{"compound": "Ti8N7", "space_group": "Fmmm", "method": "anisotropic Eliashberg theory in PBEsol", "anisotropic Eliashberg Tc [K]": 2.4}
{"compound": "Hf2Ti3NbN6", "space_group": "C2/m", "method": "anisotropic Eliashberg theory in PBEsol", "anisotropic Eliashberg Tc [K]": 15.1}